First-principles data

r²SCAN run on W-Mo compound WMo3 (Fm-3m) finished: ΔSC = 0.026 meV, λL = 31 nm, coherence length ξ = 4900 nm, Sommerfeld constant γ including the electron-phonon factor (1 + λ) = 6.4 mJ/(K² mol of formula units), spin-summed Fermi-level DOS = 0.50 per eV per atom, ħω_p = 7.5 eV